{"formula": "RuCu", "sg": "P-6m2, No. 187", "xc": "r2SCAN+rVV10", "computed band gap E_g [eV]": 0.0}
{"formula": "(110) Fr2NaAlCl6 surface", "sg": "Fm-3m, No. 225", "case": "film 7.3 angstroms in thickness", "xc": "HSE06", "computed band gap E_g [eV]": 5.1}